Calculated properties

| formula | space group | functional | remark | formation energy [eV/atom] |
|---|---|---|---|---|
| Hf3VCo4 | P4/mmm | r²SCAN | doubtful | -0.3 |